DFT results

Cs3U2O10P (C2/c) | r2SCAN meta-GGA | energy spacing of the two uppermost valence bands: 0.00 eV
Fe2Rb4O5 (C2/c) | r²SCAN+U shifted to the HSE06 gap | direct absorption edge (α = 1 μm⁻¹): 4.04 eV | theoretical onset–gap separation (E_onset − E_gap): 0.20 eV | direct absorption edge (α = 10 μm⁻¹): 4.25 eV | 589 nm absorption coefficient due to k-conserving transitions: 0.00 per μm | photovoltaic efficiency limit of a 0.5 μm film from direct optical transitions: 0.0 %
Bi5In2Ca (I4/mmm) | r²SCAN+rVV10 | absorption cross section per particle volume (C_abs/V) for a small sphere immersed in water, 400 to 700 nm: 11 μm²/μm³ | absorption cross section per particle volume (C_abs/V) for a small sphere immersed in water, 700 to 1350 nm: 2.2 μm²/μm³
RhNb2Te6 (C2/m) | r²SCAN+rVV10 | theoretical VBM–CBM gap: 0.00 eV
In4Ca (C2/m) | r2SCAN meta-GGA | Ca 3d projected DOS at the Fermi level (states/eV per Ca atom): 0.22 | In 5s projected DOS at the Fermi level (states/eV per In atom): 0.075 | In 5p projected DOS at the Fermi level (states/eV per In atom): 0.19
SnBiBa2Te5 (Cmc21) | r²SCAN+rVV10 | EFG tensor eigenvalue Vzz for Bi: -19.8 ×10²¹ V/m² | (Vxx − Vyy)/Vzz at the Bi site: 0.45 | absolute value of eQV_zz/h at the bismuth nucleus: 202 MHz | Bi NQR frequency ν_NQR (highest line): 33.1 MHz | EFG tensor eigenvalue Vzz for Sn: -9.02 ×10²¹ V/m² | (Vxx − Vyy)/Vzz at the Sn site: 0.90
ferberite (WFeO4) | r²SCAN+U | total magnetic moment per atom: 0.00 Bohr magnetons per atom
AcPdTaO6 (P-31c) | r²SCAN shifted to the HSE06 gap | direct absorption edge (α = 1 μm⁻¹): 3.51 eV | theoretical onset–gap separation (E_onset − E_gap): 0.03 eV | direct absorption edge (α = 10 μm⁻¹): 3.80 eV | 589 nm absorption coefficient due to k-conserving transitions: 0.00 per μm | photovoltaic efficiency limit of a 0.5 μm film from direct optical transitions: 1.2 %
C6H13N3O2S (P-1) | HSE06 hybrid DFT | theoretical minimum direct band gap: 5.52 eV | theoretical energy gap including spin-orbit interaction: 5.46 eV
LaRuAl4Si2 (P4/mmm) | r2SCAN meta-GGA | La 5d projected DOS at the Fermi level (states/eV per La atom): 0.32 | La 4f projected DOS at the Fermi level (states/eV per La atom): 0.18 | Ru 4d projected DOS at the Fermi level (states/eV per Ru atom): 0.39 | Al 3p projected DOS at the Fermi level (states/eV per Al atom): 0.28 | Si 3p projected DOS at the Fermi level (states/eV per Si atom): 0.18
Bi2CuSnSe5 (Cmc21) | HSE06 hybrid DFT | theoretical energy gap including spin-orbit interaction: 0.00 eV
Mg2Be3(PO4)3(OH)·6H2O (P63) | r2SCAN meta-GGA | incompressibility: 61 GPa